crystal, symmetry, case, theory, remark, defect formation enthalpy ΔHf [eV]
In4Ga3As7, "P1, triclinic", "point defect Va_As^{0} (next to 2 Ga and 2 In), 28-atom cell, from the pure elements", DFT (PBEsol), -, 2.58
GaBSb2, R3m, "neutral Sb-on-Ga antisite, 28-atom cell, from the pure elements", MACE-MPA-0 (machine-learned potential), -, 0.77
ordered Sn0.375Si0.125Ge0.5, "Cm, monoclinic", "point defect Sn_Si^{0}, under -0.5% of biaxial strain in the (11-20) plane (on the ordered crystal's own axes), 32-atom cell, from the pure elements", DFT (PBE), -, -0.32
Li2PtOsO6, "R-3, rhombohedral", "point defect Va_Pt^{0}, 40-atom cell, from the pure elements", SevenNet-l3i5 (machine-learned potential), -, 0.44
Li2AgIn, "F-43m, cubic", "point defect Va_Ag^{0}, 32-atom cell, from the pure elements", PET-MAD-S 1.6 (machine-learned potential), -, 0.95
TlBiSeTe, "R3m, rhombohedral", "point defect Te_Tl^{0}, 28-atom cell, from the pure elements", DFT-LDA, -, 1.55
GeSiCSn, "R3m, rhombohedral", "point defect Sn_Ge^{0}, under -2% of biaxial strain in the (0001) plane (on the ordered crystal's own axes), 28-atom cell, from the pure elements", optB88-vdW, doubtful: it includes the strain energy of another functional's geometry, 1.28
In4Ga2P3As3, Cm, "neutral P vacancy (site 3 of 3), 36-atom cell, from the pure elements", r²SCAN+SOC, doubtful: it includes the strain energy of another functional's geometry, 2.74
Pt4S4Se3Te, "P1, triclinic", "point defect Pt_S^{0} (site 2 of 4), 24-atom cell, from the pure elements", SevenNet-l3i5 (machine-learned potential), doubtful: it includes the strain energy of another functional's geometry, 0.85
ordered Mg0.125Zn0.875O, "P3m1, trigonal", "point defect Va_O^{0} (site 7 of 8), 48-atom cell, from the pure elements", r2SCAN meta-GGA, doubtful: it includes the strain energy of another functional's geometry, 4.11
Hf3ZrTi2N6, "P-1, triclinic", "point defect Ti_Hf^{0} (site 1 of 2), 24-atom cell, from the pure elements", r2SCAN meta-GGA, doubtful, 0.03
rock-salt lead(II) sulfide, -, "point defect S_Pb^{0}, 32-atom cell, Pb-rich", BLYP, doubtful: it includes the strain energy of another functional's geometry, 3.95
rock-salt MgS, Fm-3m, "neutral Mg interstitial, 54-atom cell, Mg-rich", PBE+D3(BJ), doubtful: it includes the strain energy of another functional's geometry, 4.69
rock-salt indium(III) nitride, -, "point defect Va_N^{0}, 32-atom cell, In-rich", PBE+D4, doubtful: it includes the strain energy of another functional's geometry, 1.59
Sn4Ge5Si5, "P1, triclinic", "point defect Li_i^{0}, 28-atom cell, from the pure elements", DFT-LDA, doubtful: it includes the strain energy of another functional's geometry, -0.08
A15 Nb3Pb, Pm-3n, "neutral Pb vacancy, 32-atom cell, Pb-rich", r2SCAN meta-GGA, -, 3.75
Al2PAs, R3m, "neutral Al vacancy (next to 1 As and 3 P), 28-atom cell, from the pure elements", DFT (PBEsol), -, 4.93
VNbO4, "P2_1, monoclinic", "point defect Va_O^{0} (site 3 of 4), 36-atom cell, from the pure elements", r2SCAN meta-GGA, doubtful: it includes the strain energy of another functional's geometry, 5.35
Mo3ReS8, Imm2, "neutral Mo vacancy (site 1 of 2), 24-atom cell, from the pure elements", r²SCAN+D3(BJ), doubtful: it includes the strain energy of another functional's geometry, 6.55
YSc3InN5, "Cm, monoclinic", "point defect Va_Sc^{0} (site 3 of 3), 30-atom cell, from the pure elements", DFT (PBE), doubtful: it includes the strain energy of another functional's geometry, 8.97
AgReO4 (silver perrhenate), "I4_1/a, tetragonal", "point defect Va_O^{0}, 24-atom cell, from the pure elements", DFT (PBEsol), -, 3.42
Hf4CN3, "Cmmm, orthorhombic", "point defect Va_Hf^{0} (next to 2 C and 4 N), 32-atom cell, from the pure elements", DFT (PBE), -, 3.48
willemite-II silicon nitride, "I-43d, cubic", "point defect H_i^{0}, 28-atom cell, Si-rich", SevenNet-0 (machine-learned potential), -, 1.01
LiCuGa2S4, "I-42m, tetragonal", "point defect Cu_Ga^{0}, 32-atom cell, from the pure elements", DFT-LDA, doubtful: it includes the strain energy of another functional's geometry, 2.43